epsilon-cobalt monosilicide, (001) surface plane, film thickness 8.8 Å
functional: DFT (PBEsol)
mean distance to the nearest neighbour: 2.286 Å
distance between the film's outermost nuclei: 7.280 Å
shortest distance between two atoms: 2.265 Å

orthorhombic SnPtS4 (Imma)
functional: DFT (LDA)
mean electron effective mass: 0.42 electron masses

tetragonal Y4P2SeS2 (P-42m)
functional: PET-MAD-S 1.6 (machine-learned potential)
volume: 30.3 Å³ per atom

rhombohedral BaSr2Pt3Sb3 (R32)
functional: LDA+SOC
remark: doubtful: it includes the strain energy of another functional's geometry
energy of mixing from BaPtSb and SrPtSb in the P-6m2 structure: 11.53 meV/atom

monoclinic ScGaAl2N4 (Pm), +3% biaxial strain in the (010) plane ({11-20} of the parent hexagonal lattice)
functional: DFT (PBEsol)
lattice constant a: 5.293 Å
lattice constant b: 3.159 Å
lattice constant c: 5.767 Å

rhombohedral W3CrMo2N6 (R3)
functional: DFT (PBEsol)
volume: 9.6 Å³ per atom

delafossite LaCuO2
functional: DFT (PBE)
formation energy: -2.31 eV per atom

GaAlNAs (R3m)
functional: PBE+D3
density of states within about 0.2 eV of the Fermi level: 0.147 states/eV per atom

orthorhombic Ti3WAl8 (Amm2), neutral Al_Ti defect (site 3 of 3), 36 atoms/cell
functional: DFT (r2SCAN)
mean outward shift of the defect site's first shell of neighbours: -0.015 Å
largest shift of a host atom: 0.094 Å

CuO (P42/mmc)
functional: PW91
formation energy: -0.59 eV per atom
experiment: CuO (tenorite, C2/c): formation enthalpy = -157.3 kJ/mol (298 K)

monoclinic ordered Ta0.6Nb0.4C (C2/m)
functional: DFT (PBE)
density of states within about 0.4 eV of the Fermi level: 0.327 states/eV per atom

monoclinic HfZrTi2O8 (P2), Nb_Ti defect (site 2 of 2), 1 out of 4
functional: DFT (r2SCAN)
substitution energy: 1.96 eV

tetragonal Fe2ZrSi2 (I4/mmm), (100) surface plane, film thickness 7.6 Å
functional: DFT (PBEsol)
remark: doubtful
density of states within about 0.2 eV of the Fermi level: 0.953 states/eV per atom

thortveitite-type indium pyrosilicate, (110) surface plane, film thickness 10.3 Å
functional: HSE06@PBE
calculated smallest direct gap: 4.578 eV

hexagonal HfWN2 (P-6m2), (11-20) surface plane, film thickness 4.4 Å
functional: DFT (PBE)
work function: 4.02 eV

monoclinic MgAl4 (C2/m), (001) surface plane, film thickness 18.7 Å
functional: DFT (PBEsol)
mean distance to the nearest neighbour: 2.836 Å
distance between the film's outermost nuclei: 17.33 Å
shortest distance between two atoms: 2.817 Å

SrCuMnAs2 (I-4m2)
functional: DFT (PBEsol)
volume: 19.3 Å³ per atom

rhombohedral PbSiCS (R3m), atomically thin sheet, layer number N = 1
functional: PBE+D3(BJ)
cleavage energy: 0.23 J/m²

hexagonal YTeCl (P63mc), (11-20) surface plane, film thickness 4.2 Å
functional: HSE06@PBE
calculated band gap: 2.93 eV

rhombohedral ordered Sn0.125Si0.875C (R3m)
functional: DFT (PBE)
calculated widest gap near the Fermi level: 0.600 eV
calculated gap between filled and empty levels: 0.600 eV

L10 FePt (P4/mmm), (110) surface, 7.6 Å film
functional: DFT (PBEsol)
mean distance to the nearest neighbour: 2.610 Å
distance between the film's outermost nuclei: 5.634 Å
shortest distance between two atoms: 2.609 Å

cubic MoAl12 (Im-3), (001) surface plane, film thickness 11.3 Å
functional: DFT (PBEsol)
work function: 4.10 eV

TiVC2 (R-3m), (10-10) surface, 5.2 Å film
functional: DFT (PBE)
mean distance to the nearest neighbour: 1.935 Å
distance between the film's outermost nuclei: 4.177 Å
shortest distance between two atoms: 1.845 Å

Mo3Se2S4, atomically thin sheet
functional: HSE03
remark: doubtful: it includes the strain energy of another functional's geometry
energy of mixing from MoSe2 and MoS2 as such sheets: -2.266 meV/atom

rhombohedral Ca2P (R-3m), (10-11) surface plane, film thickness 7.1 Å
functional: DFT (r2SCAN)
calculated band gap: 0.00 eV

monoclinic LuYO3 (Cm)
functional: DFT (PBEsol)
static dielectric constant: 21.7

eta2-AlCu, (100) surface plane, film thickness 6.0 Å
functional: revPBE
density of states within about 0.2 eV of the Fermi level: 0.433 states/eV per atom

tetragonal Ni2AlO4 (I41/amd), Cr_Ni defect, 1 out of 8
functional: hybrid DFT (HSE06)
remark: not the ground state
net spin moment of the cell: 1.889 μB
largest spin moment on one atom: 2.429 μB

CuZnSe2 (R3m), P substituting for Se (next to 3 Cu and 1 Zn), 12.5% P
functional: DFT (PBEsol)
density of states within about 0.4 eV of the Fermi level: 0.486 states/eV per atom

tetragonal ZrGeO4 (zirconium orthogermanate) (I41/a), (001) surface plane, film thickness 10.5 Å
functional: HSE06@PBE
calculated band gap: 5.85 eV

rhombohedral MnZnPCl (R3m), atomically thin sheet, layer number N = 1
functional: PBE+D3(BJ)
remark: not the ground state
cleavage energy: 0.31 J/m²

monoclinic Se5S (C2)
functional: PBE+D3(BJ)
volume: 24.2 Å³ per atom